Simulation summary

Q: What does DFT (r2SCAN) give for P at the Σ3 (112)[1-10] symmetric tilt grain boundary (coherent twin) in bcc W (substituting for W, 8.13 solute atoms per nm²) (remark: the solute changed the boundary's structure)?
A: The smallest distance between an phosphorus atom and any tungsten atom is 2.52 angstrom, the shortest phosphorus-phosphorus distance is 2.74 angstrom, the Bader charge on the phosphorus solute is -0.81 e and the grain boundary expansion relative to the clean boundary, measured along the boundary normal is -0.35 angstrom.